{"compound": "AgCu2GaS4", "space_group": "Pmn21", "method": "LDA", "calculated E_g [eV]": 0.0}